At the DFT-LDA level, Zr3HfO8 in P4/mmm (under 4.5 GPa) shows a volume per atom of 10 Å³ per atom.
According to DFT (PBE), Mn2ZrSnO6 in R3 has a cell parameter a of 5.413 angstrom, a c lattice constant of 14.46 angstrom, a ρ_calc of 5.644 g/cm3 and a mean NN distance of 2.077 angstrom.
According to DFT (PBEsol), Hf2SnGeO8 in Immm (under 10 GPa) (remark: without LO-TO splitting) has a highest Γ-point phonon frequency of 831 1/cm.
According to GFN1-xTB (tight binding), 2H-MoSSe in P6_3mc (remark: doubtful: it relaxed to a cell whose proportions differ from the given one's by over 8%) has a volume per atom of 19 Å³ per atom.
At the DFT (PBE) level, LaNdO3 in P3m1 (+1% biaxial strain in the (0001) plane) shows a volume per atom of 16 Å³ per atom.
According to DFT (PBEsol), Zn5HgS6 in P3m1 has a theoretical VBM–CBM gap of 1.0 eV.
According to DFT (PBE), Ba2RuNbO6 in P4/mmm ((110)-plane biaxial strain: +1.6%) has a volume per atom of 14 Å³ per atom.
According to r2SCAN meta-GGA, Ba2ZrTiO6 in P4/mmm (+3% strain along the [110] axis, no transverse cell relaxation) (remark: doubtful) has an electron band mass of 0.78 m0.
At the DFT (PBEsol) level, SrPbHfTiO6 in I-4 ((100)-plane biaxial strain: -2%) shows a volume per atom of 12 Å³ per atom.
According to DFT (PBE), Zn5S4Se in Immm has a volume per atom of 17 Å³ per atom.
According to RPBE, In2GaAsSb2 in P3m1 (under 4.5 GPa) has a volume per atom of 30 Å³ per atom.
At the GFN1-xTB (tight binding) level, Si4CGe3 in Amm2 (+3% uniaxial strain along [100]) shows a density of electronic states g(E) within roughly 0.2 eV on either side of the Fermi level of 0.152 states/eV per atom, an energy relative to the unstrained structure of 4.755 meV per atom and a uniaxial tensile stress (negative in compression) of 2.637 GPa.
At the DFT (PBEsol) level, HfZrO4 (HZO) in Pc ((010)-plane biaxial strain: -0.5%) shows an energy relative to the unstrained structure of 0.456 meV per atom and a mean biaxial stress (tension positive) of -1.228 GPa.
At the MACE-MPA-0 (machine-learned potential) level, TiTa2NbC4 in Cmmm (-1.6% biaxial strain in the (001) plane) shows an energy relative to the unstrained structure of 12.29 meV per atom and a mean biaxial stress (tension positive) of -11.51 GPa.
At the DFT (PBEsol) level, Pb5CdTe6 in C2/m (ε_[100] = +2%, uniaxial) (remark: doubtful: the gap is so narrow that the bands may be inverted) shows an electron band mass of 0.17 m0.
At the r2SCAN meta-GGA level, alpha-zirconium nitride chloride in Pmmn (remark: doubtful) shows an electron band mass of 0.55 m0.